At the r2SCAN level, trigonal ZrTlLiF6 (P312, no. 149) shows a hole eff. mass (directional harmonic avg.) of 1.485 m₀.

At the optB88-vdW level, orthorhombic Ga3In2BN6 (Pmm2, no. 25) shows a hole eff. mass (directional harmonic avg.) of 0.268 m₀.